Computed values

Task: estimate the DFT (LDA) result for a neutral Zn vacancy in CrCo2Zn2 in I4/mmm (25-atom cell, from the pure elements) (remark: doubtful: it includes the strain energy of another functional's geometry).
Answer: E_form 1.56 eV

Q: What does DFT (PBEsol) give for a neutral Si vacancy (site 9 of 12) in GeSi12C3 in No. 1 (32-atom cell, chemical potentials of the pure elements) (remark: doubtful: it relaxed to a cell whose proportions differ from the given one's by over 8%)?
A: The E_form is 0.37 eV.

Task: estimate the DFT (r2SCAN) result for Ca2Zn3Al in Cm.
Answer: enthalpy of formation -0.33 eV per atom

Task: estimate the PET-OMat-S (machine-learned potential) result for the Fe-Co-Pt-Ni compound FeCoPt4Ni4 in No. 99.
Answer: volume per atom 13.0 Å³ per atom

Task: estimate the DFT (r2SCAN) result for neutral H in an interstitial position in zirconium niobium aluminum carbide (ZrNbAlC) in No. 187 (cell size N_atoms = 32).
Answer: average DOS within approximately ±0.4 eV of the Fermi level 0.328 states/eV per atom

Task: estimate the PET-MAD-S 1.6 (machine-learned potential) result for Ti3VC2P2(11-20) surface in No. 156 (6.2 Å thin film).
Answer: surface energy σ 2.64 J m⁻²

Q: What does DFT (r2SCAN) give for chromium indium selenide (CrIn2Se4) in No. 74?
A: The volume per atom is 25.4 Å³ per atom.

Q: What does DFT (r2SCAN) give for an Ag substitutional on Pt in L11 PtCu (substitution level 1/16)?
A: The cell parameter a is 2.730 Å, the length of lattice vector c is 12.70 Å, the average nearest-neighbor distance at the 12-coordinate dopant site is 2.703 Å and the relative variation of the volume per atom is 0.384 %.

Q: What does DFT (PBEsol) give for a Sn substitutional on Sb in Ti4C2SbP in No. 187 (substitution level 1/4)?
A: The average DOS within approximately ±0.4 eV of the Fermi level is 0.448 states/eV per atom.

Task: estimate the DFT (r2SCAN) result for the Ag-Cu-In compound Ag4CuIn3 in No. 156.
Answer: average DOS within approximately ±0.2 eV of the Fermi level 0.308 states/eV per atom

Q: What does DFT (r2SCAN) give for the V-Pd compound V5Pd in No. 12?
A: The cell parameter a is 9.424 Å, the lattice constant b is 3.042 Å, the length of lattice vector c is 5.936 Å, the mass per unit volume is 7.437 g cm⁻³, the average distance from each atom to its closest neighbor is 2.555 Å and the β (conventional cell) is 108.7 °.

Q: What does DFT (r2SCAN) give for a Pd substitutional on Cu in copper monoxide in No. 131 (substitution level 1/16) (remark: doubtful: a missing or small moment may come from starting with too little spin, or none)?
A: The average DOS within approximately ±0.4 eV of the Fermi level is 0.552 states/eV per atom.

Task: estimate the DFT (r2SCAN) result for Ba2CaLa3Ge3Sn3 in No. 5.
Answer: enthalpy of formation -0.75 eV per atom

Task: estimate the DFT (PBEsol) result for a neutral Ta vacancy in tantalum tungsten molybdenum carbide (TaWMo2C4) in No. 156 (32-atom cell, chemical potentials of the pure elements).
Answer: E_form 4.66 eV

Q: What does DFT (PBEsol) give for the Pd-Au-Cu-Sn compound PdAu3Cu4Sn4 in No. 107?
A: The enthalpy of formation is -0.16 eV per atom.

Q: What does DFT (LDA) give for CdHgSSe(1 0 0) surface in No. 31 (8.5 Å thin film) (remark: doubtful: it includes the strain energy of another functional's geometry)?
A: The surface energy σ is 0.33 J m⁻².